DFT results

1. hydrogenated amorphous silicon, with 10% H (modelled as H12Si108), reaction Si-H + NH3 → Si-NH2 + H2 of one molecule with one Si-H bond, at one 1.5 Å bond picked for a low transition state, with the attacked Si bonded to H at 1.50, Si at 2.32, Si at 2.36 and Si at 2.37 Å, and the leaving H to 1 Si, with the molecule beside it, before it reacts: r2SCAN+rVV10 (remark: a learned potential made the glass) distance from the attacked Si to the leaving H 1.49 Å, distance from the attacked Si to the molecule's N 4.03 Å, distance from the molecule's N to the transferred H 1.02 Å, distance from the leaving H to the transferred H 2.36 Å